First-principles data

We ran HSE06 on the Nb_Hf–S_O pair in monoclinic HfO2 (P21/c) (remark: some electrons of Nb_Hf–S_O(-2) may be the host's own; a level of Nb_Hf–S_O may be missing; shallow levels aren't counted) and found that its lowest stable charge is -2 e.
When the S_O–K_i pair in alpha-quartz SiO2 (P3221) is calculated with HSE06 (remark: the host may rearrange around S_O–K_i(-1); shallow levels aren't counted), the lowest stable charge is -1 e.